Calculated properties

[r2SCAN+rVV10] iridium (100) surface, bare before adsorption, with 0.9 × 10¹⁴ H atoms/cm² adsorbed, A = 1.18 nm² per surface cell (remark: from a provisional projection): average H–Ir ICOHP of added H bonded to 2 Ir = -2.23 eV, mean hydrogen–iridium bond order (ICOBI) for added hydrogen bound to 2 Ir = 0.33